Simulation summary

Mo_Ge-doped rutile-type GeO$_{2}$ (P42/mnm) at 6.25% Ge-site occupancy (2.2×10^21 cm^-3), periodic array of neutral dopants, at the undoped r2SCAN lattice, no spin-orbit coupling
functional: LAK on r2SCAN geometries
remark: not checked against measurements
mean energy of the lowest minority-spin Mo d level in the conduction band (above the valence band edge): 3.88 eV
bottom of the lowest minority-spin Mo d level in the conduction band (above the valence band edge): 3.72 eV
top of the lowest minority-spin Mo d level in the conduction band (above the valence band edge): 3.98 eV
filling of the lowest minority-spin Mo d level in the conduction band: 0.0 %
share on Mo of the lowest minority-spin Mo d level in the conduction band: 80 %